## Nb2Mg2O7 (space group P21/c)
r²SCAN results
density: 4.62 g cm⁻³
E_hull (compound itself excluded from the hull): 44 meV/atom
atomization energy per atom: 6.24 eV/atom

## Ga2CoGd (space group Cmmm)
r²SCAN results
density: 8.10 g cm⁻³
E_hull (compound itself excluded from the hull): 49 meV/atom
atomization energy per atom: 4.11 eV/atom
D(E_F): 0.56 per eV per atom

## β-ZrSi (space group Cmcm)
r²SCAN results
density: 5.62 g cm⁻³
E_hull (compound itself excluded from the hull): -103 meV/atom
atomization energy per atom: 6.16 eV/atom
D(E_F): 0.24 per eV per atom
lab value: ZrSi (B27 orthorhombic, Pnma): density 5.56 g/cm³

## As2Se2S (space group C2/m)
rev-vdW-DF2 results
density: 4.89 g cm⁻³
E_hull (compound itself excluded from the hull): -4 meV/atom